Computed values

| Formula | Symmetry | System | Theory | Remark | Result |
|---|---|---|---|---|---|
| In3Pd4Mg2(11-20) surface | P-3m1 | 4.5 Å film | vdW-DF2 | doubtful | electronic DOS in a window of about ±0.2 eV centered on the Fermi energy 0.455 states/eV per atom |
| AgCuPd2La2Ca2 | Cm | - | PBEsol | - | B0 55 GPa |
| Ga4Ag2PdBa(10-10) surface | R-3m | 5.1 Å film | r²SCAN | - | surface energy per unit area 0.71 J m⁻² |
| HfTiN | P3m1 | (11-20) surface, 6.2 Å film | HSEsol | - | work function φ 3.16 eV |